Computed values

With DFT-r2SCAN, we obtain for monoclinic Na4MgSi2Se6 (C2) an elastic constant (C44) of 17.2 GPa, an elastic constant (C55) of 22.3 GPa, an elastic constant (C66) of 20.3 GPa, an elastic constant (C15) of -0.7 GPa, an elastic constant (C25) of 2.8 GPa and an elastic constant (C35) of -0.2 GPa.

Calculations on monoclinic NaYSi2O6 (P21/c) with DFT-r2SCAN yield a distance to the next valence band of 0.00 eV.